First-principles data

r2SCAN predicts that monoclinic Y3LuGa3B (space group Cm) (remark: doubtful: two programs disagree under PBEsol) has a mean distance from B to its 2 nearest neighbours of 2.281 Å and a mean distance from Ga to its 2 nearest neighbours of 2.477 Å.